{"formula": "α-cristobalite SiO2(101) with a surface NH2 density of 4.9 nm⁻²", "case": "surface N atom (bonded to H and Si, and to Zr of the adsorbate; accepting an H bond from N; level with the adsorbate-free surface's top heavy atom) beside the adsorbed product of the step N-H* + Zr(NMe2)4 → N-Zr(NMe2)3* + HNMe2, coverage 0.61 × 10¹⁴ cm⁻²", "xc": "r²SCAN ΔSCF on r²SCAN+rVV10 geometries", "remark": "its lab check passed, but had no case like this; one of several forms of this termination; the surface is metastable, as it has a lower form; the product may have lower forms", "core-level N 1s binding energy (from the vacuum level of the adsorbate-free surface, calibrated to one measured line) [eV]": 401.19}
{"formula": "bare monoclinic HfO2(001)", "case": "O atom (in HO2; bonded to O, and to Hf of the surface) of reacted H2O2 (split into HO2 (on Hf) and H (on O)), coverage 0.95 per nm²", "xc": "PBEsol ΔSCF on r²SCAN+rVV10 geometries", "remark": "its lab check passed, but had no case like this; the surface is metastable, as it has a lower form; other products may be lower; less sure, as electrons probably drifted into a level that the hole pulls down", "core-level O 1s binding energy (from the vacuum level of the adsorbate-free surface, calibrated to one measured line) [eV]": 538.03, "core-level O 1s binding-energy shift (relative to the substrate's own line) [eV]": 1.85}